otherwise clean Si(001)-2×1, reaction CH2* → CH* + H* (decomposition of an adsorbed fragment; the group's H moves to a surface Si atom that is two bonds from its site) bridging the two atoms of one dimer (Si and Si), 2.36 nm² cell by RPBE//r2SCAN+rVV10 (remark: not checked against measurements) -> reaction energy 0.76 eV, best-site reaction energy to the product, among the sites sampled 0.67 eV
reaction Al(CH3CH(CH2)CH3)2(Cp)* → Al(CH3CH(CH2)CH3)(Cp)* + CH3CH(CH2)CH3* on Al/Cu-terminated η2-CuAl(001) (axes b < c < a) by optB88-vdW//rev-vdW-DF2 (remark: this method puts whole depositions too far uphill; an adsorbate's ring lies on the surface, and has nearly left its metal) -> Δ_rE for separately adsorbed species -0.11 eV
the reaction CF3CHO* → CF3CO* + H* on Ir(100) by r2SCAN+rVV10//rev-vdW-DF2 (remark: not checked against measurements) -> Δ_rE for separately adsorbed species -0.93 eV
pristine tetragonal SrTiO3(001) with SrO termination, etch step COF2(g) → COF (on 1 O and 2 Sr) + F (on 3 Sr and 1 Ti), with the surface's Ti-O, Sr-O and Sr-O parted (COF2 breaking its C-F bond), 1.21 nm² cell by ωB97M-V//r2SCAN+rVV10 (remark: not checked against measurements) -> reaction energy relative to the separated reactants -4.05 eV
reaction Si2H6* → 2 SiH3* on Si-terminated tetragonal WSi2(112) precovered with 16.9 F per nm², 1.24 nm² cell by r2SCAN+rVV10//rev-vdW-DF2 (remark: not checked against measurements; the surface itself rearranges; the layer rearranges into a lower form than its reference; the layer rearranges into a higher form than its reference, and a lower one may exist; the layer has a lower arrangement that the search missed; may include a further rebuilding of the surface) -> Δ_rE for separately adsorbed species 0.73 eV
CH3OH* → CH2OH* + H* on Ru(10-15) precovered with 8.9 O/nm², 1.35 nm² cell by rev-vdW-DF2 (remark: not checked against measurements; the search may have missed a lower arrangement of the layer) -> Δ_rE for separately adsorbed species 0.52 eV
*Al(N(CH3)2)3 + *RuCl2(CO)3 → *Al(N(CH3)2)3Cl + *RuCl(CO)3 step over the Al–Ru-terminated RuAl (110) facet by optB88-vdW//rev-vdW-DF2 (remark: this method puts whole depositions too far uphill) -> Δ_rE for separately adsorbed species -0.47 eV
Al(C2H5)2F* splitting into Al(C2H5)F* and C2H5* on the (110) facet of D0₂₃-ZrAl3, Al-terminated by r2SCAN+rVV10//rev-vdW-DF2 (remark: this method puts whole depositions too far uphill) -> Δ_rE for separately adsorbed species 0.06 eV
Ni(CH3CH(CH3)NCHCHNC(CH3)CH3)* → Ni* + CH3CH(CH3)NCHCHNC(CH3)CH3* on the Al-terminated Ni2Al3(10-11) surface by rev-vdW-DF2 (remark: this method puts whole depositions too far uphill) -> Δ_rE for separately adsorbed species -0.47 eV
SiH4* → SiH3* + H* on Rh(111) precovered with 11.9 F/nm², 1.01 nm² cell by rev-vdW-DF2 (remark: not checked against measurements; it may split as it lands; an adsorbed state may be short-lived) -> Δ_rE for separately adsorbed species 0.57 eV
α-cristobalite SiO2(101) with 4.9 single silanols per nm², reaction O-InMe2* → O-In(CH2)* + CH4 (hydrogen transfer between ligands; following O-H* + InMe3 → O-InMe2* + CH4; the grafted In is bonded to one O and one OH of the surface), 1.63 nm² cell by HSE06-D3(BJ)//r2SCAN+rVV10 (remark: not checked against measurements) -> ΔE_rxn (separated products, best site found) 2.59 eV
reaction AlH(N(CH3)2)2* → Al(N(CH3)2)2* + H* on Al-terminated NiAl(100) by optB88-vdW//rev-vdW-DF2 (remark: this method puts whole depositions too far uphill) -> Δ_rE for separately adsorbed species 0.16 eV
the reaction CHCHCCHCHCHC* → CHCCHCHCHC* + CH* on Ni/Si-terminated NiSi(010) (axes b < a < c) by RPBE//rev-vdW-DF2 (remark: not checked against measurements; the surface itself rearranges) -> Δ_rE for separately adsorbed species 0.36 eV
CHNH2* → CNH2* + H* on Al/Cu-terminated θ-CuAl2(101) by optB88-vdW//rev-vdW-DF2 (remark: not checked against measurements) -> Δ_rE for separately adsorbed species 0.43 eV
MoSi2(110) surface step CH2CCH(a) → CHCCH(a) + H(a) (tetragonal phase, Mo/Si-terminated) by RPBE//rev-vdW-DF2 (remark: not checked against measurements) -> Δ_rE for separately adsorbed species 0.36 eV
a-La2Si2O7, reaction La-O + HCl → La-Cl + H-O of one molecule with one La-O bond, at one 2.16 Å bond picked for a low product, with the attacked La bonded to 6 O, and the leaving O to 3 La at angles of 127° and 138° to the bond by r2SCAN on r2SCAN+rVV10 geometries (remark: the same calculation in r2SCAN+rVV10 missed its lab check on reaction energies; a learned potential made the glass; other bonds change too; the search is unsure in glasses with a metal; the molecule falls apart with no barrier; the attacked bond doesn't fully break) -> reaction energy relative to the gas-phase molecule and the pristine glass (negative = exothermic) -1.58 eV